[r2SCAN0] FeSi-type CoSi: spin moment of Co = 1.23 μB
[DFT-r2SCAN] NaLiHSiB3O8 in P21/c, monoclinic: bulk modulus = 59 GPa